| Formula | Symmetry | Case | Method | Result | measured |
|---|---|---|---|---|---|
| antipolar orthorhombic ZrO2 | - | using the TiO2 cell parameters | r2SCAN | theoretical band gap E_g 3.98 eV | ZrO2 (phase not stated): band gap = 5.8 eV (gate oxide) |
| TaGeSi | I4mm | +1% uniaxial strain along [110] | r2SCAN | volume 15.4 A^3/atom | - |
| Zn5C2Te | P-62m | - | PBE+D3 | theoretical band gap E_g 0.00 eV | - |
| Al2Se2Te | R-3m | - | PBE+D3(BJ) | formation energy -0.63 eV atom⁻¹ | - |